Simulation summary

crystal & symmetry & theory & formation energy [eV/atom] \\
\hline
CsRb3Pt2Bi4 & Amm2 & PET-OMat-S (machine-learned potential) & -0.32 \\